r²SCAN gives RaRhAl4 in Pmma a G-modulus of 37 GPa and a Young's modulus (Y) of 91 GPa. r2SCANh gives RbCa7W7ReO32 in P-4 an enthalpy of formation of -2.71 eV atom⁻¹. r²SCAN predicts that Zr2OsIrSb2(201) in P-4m2 has a specific surface energy of 1.65 J/m^2. r²SCAN gives RaSiO3 in C2/c a net spin moment of 0.00 Bohr magnetons per atom. r2SCAN+rVV10 predicts that Li2Pd2In in P-3m1 has a bulk modulus B of 57 GPa. r²SCAN predicts that Ni3Ir2Cu2Pb in P4/nmm has a G-modulus of 38 GPa and a Young's modulus (Y) of 102 GPa. HSE gives Na2Mg5Al18O32F2 in R3m a calculated direct band gap of 5.60 eV. r²SCAN gives Y2PdSe in Cmcm a net spin moment of 0.00 Bohr magnetons per atom. r²SCAN gives Hf12Re3Os6Ag5 in Cmmm an enthalpy of formation of -0.45 eV atom⁻¹. r²SCAN predicts that RbAu(OH)4 in Amm2 has a bulk modulus B of 30 GPa. r²SCAN gives Pb2GeO4(101) in P42/mbc (remark: perhaps lowered by a distortion) a specific surface energy of 0.40 J/m^2. HSE gives TaZnCN in P3m1 a calculated direct band gap of 1.45 eV and a calculated fundamental gap including spin–orbit effects of 0.52 eV.